DFT results

1. 20-micron zincblende BN film with a doping level of 2 x 10^15 cm^-3: Golden-rule ionisation rates on PBE orbitals with energies corrected to HSE06 E_th for impact ionization by holes 7.93 eV